Computed values

Compound; Space group; Functional; Remark; Formation energy [eV per atom]
hexagonal Ti₄NiGaN₂; P-6m2, #187; HSE06; doubtful: it includes the strain energy of another functional's geometry; -1.2